crystal  space group  system  theory  result
ZrHf3O8  I-42m, no. 121  ε_biax = +3% in the (100) plane  PBEsol  total energy per atom referenced to zero strain 22.61 meV per atom; direction-averaged in-plane stress σ_ip (positive for tension) 9.617 GPa
fcc aluminum  -  ε_biax = +2% in the (001) plane  WC  DOS within ~0.2 eV of E_F 0.394 states/eV per atom; average electron speed at the Fermi level 15.05 10⁵ m/s
InBN2  P3m1, no. 156  -  r2SCAN  V/N 10.6 A^3/atom
α-tungsten diphosphide  -  -  PBEsol  average distance from the W site to its 11 nearest neighbors 2.671 angstrom